Computed values

the reaction HCHO* → CH2* + O* on Ru(0001) precovered with 5.9 Cl per nm², 1.02 nm² cell; r2SCAN+rVV10//rev-vdW-DF2 (remark: the same calculation in rev-vdW-DF2 missed its lab check on clean surfaces' barriers); activation energy from the adsorbed reactant: 0.93 eV; Ea of the reverse step, with the products adsorbed apart as the reference: 1.97 eV; ΔΔE_TS (covered − clean, each vs. gas phase): 0.66 eV